Calculated properties

At the r2SCAN+D4 level, N substituting for O (NO) in RbAgO$_{2}$ (Pmmm, No. 47) (1 out of 16) shows a total spin magnetic moment of the cell of 1 μ_B and a maximum atom-resolved spin moment of 0.808 μ_B.

At the DFT-PBEsol level, the (100) surface of TiNbMoCo (Imm2) (11.1 Å film) shows a surface energy γ of 2.74 J m⁻².

According to DFT-r2SCAN, a (1 0 0)-oriented AmOCl surface (P4/nmm, No. 129) (t$_{film}$ = 5.9 Å) (remark: doubtful) has a D(E) averaged from about 0.2 eV below to about 0.2 eV above E$_{F}$ of 0.655 states/eV per atom and a spin polarisation in the vicinity of the Fermi level of 100 %.

According to DD-r2SCANH, a neutral Ge vacancy (VGe) in GeSiN$_{2}$O (Pmm2, No. 25) (40-atom supercell) has a calculated ε(lowest unoccupied) − ε(highest occupied) of 3.837 eV, a total spin magnetic moment of the cell of 4 μ_B and a maximum atom-resolved spin moment of 0.811 μ_B.

According to DFT-r2SCAN, InGa$_{14}$Al$_{9}$N$_{15}$P$_{9}$ (P31m, No. 157) has a D(E) averaged from about 0.4 eV below to about 0.4 eV above E$_{F}$ of 0.055 states/eV per atom.

According to r2SCAN+SOC, the (010) surface of CuTiGe (Pnma) (7.6 Å film) has a D(E) averaged from about 0.2 eV below to about 0.2 eV above E$_{F}$ of 0.748 states/eV per atom.

According to DFT-r2SCAN, a neutral Si vacancy (VSi) (next to 7 Nb, 1 Pt and 1 Si) in Nb$_{2}$PtSi$_{2}$ (C2/m, No. 12) (30-atom supercell) has a D(E) averaged from about 0.4 eV below to about 0.4 eV above E$_{F}$ of 0.446 states/eV per atom.

At the WC level, a (1 0 0)-oriented Ni$_{7}$GaP$_{2}$ surface (I4/mmm, No. 139) (t$_{film}$ = 3.6 Å) (remark: doubtful: it includes the strain energy of another functional's geometry) shows a surface energy γ of 2.22 J m⁻².

At the MACE-MPA-0 (machine-learned potential) level, perovskite ZnGeO$_{3}$ (Pnma, No. 62) shows a G$_{VRH}$ of 98.34 GPa, a Hill-averaged Young's modulus of 251.8 GPa, a Poisson's ratio (Voigt–Reuss–Hill average) of 0.281, a polycrystalline longitudinal elastic wave velocity v$_{l}$ of 7.113 km/s, a v$_{t}$ (polycrystal) of 3.929 km/s and a Debye temperature from elastic constants of 611.2 K.

At the r2SCAN+rVV10 level, a neutral Fe vacancy (VFe) in FeCo$_{3}$Si$_{4}$ (R3, No. 146) (32-atom supercell) shows a D(E) averaged from about 0.4 eV below to about 0.4 eV above E$_{F}$ of 0.341 states/eV per atom, a spin polarisation in the vicinity of the Fermi level of -9.77 % and a maximum atom-resolved spin moment of 0.789 μ_B.

At the HSE12s level, a neutral Al vacancy (VAl) (site 4 of 6) in CoAl$_{11}$ (P$\bar{3}$m1, No. 164) (48-atom supercell) (remark: doubtful) shows a total spin magnetic moment of the cell of 6.712 μ_B.

According to DFT-PBEsol, F substituting for O (site 3 of 4) in Y5Ge2O12 (C2/m) (1 in 24) has a D(E) averaged from about 0.4 eV below to about 0.4 eV above E$_{F}$ of 0.571 states/eV per atom.

According to r2SCAN+SOC, a neutral Rh vacancy in Mg2RhAu (P4/mmm) (32-atom cell) has a D(E) averaged from about 0.4 eV below to about 0.4 eV above E$_{F}$ of 0.289 states/eV per atom.

At the DFT-r2SCAN level, a (3 1 1)-oriented cubic Ca$_{2}$Sn surface (t$_{film}$ = 11.3 Å) shows a surface energy γ of 1.03 J m⁻².

According to DFT-HSE06, neutral interstitial H (H$_{i}$) in Y$_{3}$Al$_{2}$ (P4/mbm, No. 127) (supercell size: 30 atoms, chemical potential limit: Al-rich) (remark: doubtful: it includes the strain energy of another functional's geometry) has a formation energy E$_{f}$ of -0.99 eV.

At the DFT-PBEsol level, PtNiCu$_{2}$Al$_{6}$ (Cm, No. 8) shows a D(E) averaged from about 0.2 eV below to about 0.2 eV above E$_{F}$ of 0.196 states/eV per atom, a G$_{VRH}$ of 80.45 GPa, a Hill-averaged Young's modulus of 200.9 GPa, a Poisson's ratio (Voigt–Reuss–Hill average) of 0.249, a polycrystalline longitudinal elastic wave velocity v$_{l}$ of 6.254 km/s and a v$_{t}$ (polycrystal) of 3.617 km/s.